Simulation summary

Task: estimate the hybrid DFT (HSE06) result for Hf on Al's site next to Hf on Al's site in alpha-Al2O3 in R-3c.
Answer: pair binding energy (> 0 is attractive) for Hf_{Al}^1+ + Hf_{Al}^1+ -> (Hf_{Al}-Hf_{Al})^2+ -0.36 eV, pair binding energy (> 0 is attractive) for Hf_{Al}^0 + Hf_{Al}^1+ -> (Hf_{Al}-Hf_{Al})^1+ 1.02 eV, pair binding energy (> 0 is attractive) for Hf_{Al}^0 + Hf_{Al}^0 -> (Hf_{Al}-Hf_{Al})^0 1.72 eV, pair binding energy (> 0 is attractive) for Hf_{Al}^1- + Hf_{Al}^0 -> (Hf_{Al}-Hf_{Al})^1- 2.14 eV and pair binding energy (> 0 is attractive) for Hf_{Al}^1- + Hf_{Al}^1- -> (Hf_{Al}-Hf_{Al})^2- 1.81 eV

Q: What does hybrid DFT (HSE06) give for a C antisite on the Si site adjacent to O on the C site in 4H-silicon carbide?
A: The pair binding energy (> 0 is attractive) for C_{Si}^0 + O_{C}^2+ -> (C_{Si}-O_{C})^2+ is 1.47 eV, the pair binding energy (> 0 is attractive) for C_{Si}^0 + O_{C}^1+ -> (C_{Si}-O_{C})^1+ is 2.29 eV and the pair binding energy (> 0 is attractive) for C_{Si}^0 + O_{C}^0 -> (C_{Si}-O_{C})^0 is 2.10 eV.

Task: estimate the DFT (r2SCAN) result for Si on the Zr site adjacent to Ti on the Zr site in m-zirconia.
Answer: pair binding energy (> 0 is attractive) for Si_{Zr}^1+ + Ti_{Zr}^0 -> (Si_{Zr}-Ti_{Zr})^1+ 0.38 eV, pair binding energy (> 0 is attractive) for Si_{Zr}^0 + Ti_{Zr}^0 -> (Si_{Zr}-Ti_{Zr})^0 0.27 eV and pair binding energy (> 0 is attractive) for Si_{Zr}^0 + Ti_{Zr}^1- -> (Si_{Zr}-Ti_{Zr})^1- 0.35 eV

Task: estimate the hybrid DFT (HSE06) result for B on a lattice site adjacent to a Li interstitial defect in silicon.
Answer: pair binding energy (> 0 is attractive) for B_{Si}^1- + Li_{i}^1+ -> (B_{Si}-Li_{i})^0 0.49 eV